Calculated properties

r2SCAN meta-GGA predicts that the complex of an interstitial C atom and a substitutional P_Mo defect in Mo (molybdenum) (Im-3m) (108-site supercell, 3.54 Å apart, sharing 2 host neighbours, C beside 6 Mo) has a change in relaxation volume upon pair formation of 0.0 Å^3, a maximum host-atom displacement of 0.39 Å, a q_Bader(C) of -1.49 e, a minimum C-Mo distance of 1.95 Å, a q_Bader(P) of -1.00 e and a minimum P-Mo distance of 2.67 Å.
r2SCAN meta-GGA gives the Ti-S complex formed by replacing two Ru atoms with one Ti and one S in Ru (ruthenium) (P6_3/mmc) (96-site supercell, 2.67 Å apart, on lattice sites 2.65 Å apart, sharing 2 host neighbours) a change in relaxation volume upon pair formation of 0.1 Å^3, a maximum host-atom displacement of 0.07 Å, a q_Bader(Ti) of 1.43 e, a minimum Ti-Ru distance of 2.66 Å, an off-centre shift of titanium relative to its lattice site of 0.06 Å and a q_Bader(S) of -0.61 e.